Simulation summary

1. monoclinic Ta2NbC3 (C2/m), substitutional phosphorus impurity at the carbon site (P_C) (site 2 of 2), 1 in 15: PET-OMat-S (machine-learned potential) substitution energy 1.34 eV
2. TaMoSe4 (P-6m2), As substituting for Se (next to 3 Mo), 1 in 16: r2SCAN meta-GGA (remark: doubtful: it includes the strain energy of another functional's geometry) substitution energy 1.50 eV
3. molybdenum disulphide, substitutional bromine impurity at the sulfur site (Br_S) in a sheet, 1 in 24: GGA-PBEsol substitution energy 1.65 eV
4. tetragonal MgCuAs (P4/nmm), substitutional platinum impurity at the copper site (Pt_Cu), 1 in 8: SevenNet-0 (machine-learned potential) substitution energy -0.53 eV
5. cubic Ti4Sb3 (I-43d), substitutional cadmium impurity at the antimony site (Cd_Sb), 1 in 12: GGA-PBEsol substitution energy 1.36 eV
6. WMoS2Te2 (P-6m2), Bi substituting for Te, 1 in 8: r2SCAN+rVV10 (remark: doubtful: it includes the strain energy of another functional's geometry) substitution energy 1.18 eV
7. orthorhombic silver copper sulfide (Cmcm), substitutional zinc impurity at the copper site (Zn_Cu), 1 in 8: PET-OMat-S+D3(BJ) (machine-learned potential) (remark: doubtful: it relaxed to a cell whose proportions differ from the given one's by over 8%) substitution energy 0.00 eV
8. triclinic ordered Ge0.1875Si0.8125 (P1), substitutional phosphorus impurity at the silicon site (P_Si) (site 4 of 13), 1 in 26: PET-MAD-S 1.6 (machine-learned potential) substitution energy 0.12 eV
9. rhombohedral Zn3S2Se (R3), substitutional aluminum impurity at the zinc site (Al_Zn) (site 4 of 4), 1 in 12: GGA-PBEsol substitution energy 1.11 eV
10. NiSi2 (Immm), As substituting for Si, under +2% of biaxial strain in the (110) plane, 1 in 16: GGA-PBEsol substitution energy 0.75 eV
11. TiMoAl10 (R-3), Sn substituting for Al (next to 9 Al and 3 Ti), 1 in 40: r2SCAN meta-GGA substitution energy 0.92 eV
12. trigonal ordered In0.25Ga0.75Te (P3m1), substitutional iron impurity at the gallium site (Fe_Ga) (site 1 of 3), 1 in 12: PET-OMat-S+D3(BJ) (machine-learned potential) substitution energy 1.71 eV
13. tetragonal BaCaF2Cl2 (P4mm), substitutional selenium impurity at the fluorine site (Se_F), 1 in 8: DFT-LDA substitution energy 6.41 eV
14. Hf2CN (P2/m), H substituting for N (site 1 of 2), 1 in 6: DFT-LDA (remark: doubtful: it includes the strain energy of another functional's geometry) substitution energy 3.49 eV
15. tetragonal zirconium dioxide (P4_2/nmc), substitutional niobium impurity at the zirconium site (Nb_Zr), 1 in 8: WC (remark: doubtful: it includes the strain energy of another functional's geometry) substitution energy 3.39 eV
16. chalcopyrite magnesium germanium phosphide, substitutional aluminum impurity at the germanium site (Al_Ge), 1 in 8: BLYP (remark: doubtful: it includes the strain energy of another functional's geometry) substitution energy -0.65 eV